Calculated properties

With PBE, we obtain for AlCuH4 in Cmmm, orthorhombic an a-axis lattice constant of 5.979 Å, a lattice constant b of 6.278 Å, a cell parameter along the c axis of 2.667 Å, a density of 3.137 g/cm³, a mean NN distance of 1.790 Å and a smallest interatomic separation of 1.785 Å.